Computed values

At the r²SCAN level, Al2Co (Fm-3m) shows a total magnetic moment per atom of 0.00 μ_B/atom. According to r²SCAN, SnInTiB (P-3m1) has a total magnetic moment per atom of 0.00 μ_B/atom. At the PBE level, CuY3C4 (Immm) shows a total magnetic moment per atom of 0.00 μ_B/atom. According to r²SCAN, UCaBa2O6 (P21/c) has a total magnetic moment per atom of 0.00 μ_B/atom. According to r²SCAN, HgRb2O2 (R-3m) has a total magnetic moment per atom of 0.00 μ_B/atom. At the r²SCAN level, titanium oxydifluoride (TiOF2) (I4cm) shows a total magnetic moment per atom of 0.00 μ_B/atom. According to r²SCAN, ScBaKF6 (P3) has a total magnetic moment per atom of 0.00 μ_B/atom. According to PBEsol, Nb2In7C (R-3m) has a total magnetic moment per atom of 0.00 μ_B/atom. According to optB86b-vdW, Ag3Na2RbP2 (R-3m) has a total magnetic moment per atom of 0.00 μ_B/atom. According to r2SCAN+rVV10, Hg2BO3 (C2/m) has a total magnetic moment per atom of 0.00 μ_B/atom. According to r²SCAN, Lu3ScTe6 (C2/m) has a total magnetic moment per atom of 0.00 μ_B/atom. At the r²SCAN level, NiBaNaGe (Cmcm) shows a total magnetic moment per atom of 0.00 μ_B/atom. According to rev-vdW-DF2, SrLi2GeS4 (I-42m) has a total magnetic moment per atom of 0.00 μ_B/atom. At the r²SCAN level, Mg2CaCl6 (P-31m) shows a total magnetic moment per atom of 0.00 μ_B/atom. At the r²SCAN level, Ti2SiN (P63/mmc) shows a total magnetic moment per atom of 0.00 μ_B/atom. At the r²SCAN level, Gd3B2N4 (Immm) (remark: the magnetic order is undecided) shows a total magnetic moment per atom of 0.00 μ_B/atom.